Simulation summary

Formula, System, Method, Remark, ⁷¹Ga NMR quadrupolar coupling parameter C_Q [MHz]
low-density amorphous InGaZnO4 (5.53 g/cm³), "Ga atom (bonded to 4 O; 3.66 Å from the defect) at an O vacancy (charge 0; the missing O was bonded to 2 In and 1 Ga; nearest metals Ga at 1.2 Å, In at 1.8 Å, In at 2.6 Å, Ga at 3.3 Å and Zn at 3.6 Å)", LAK on r2SCAN geometries, such values missed their lab check; a learned potential made the glass, 24.6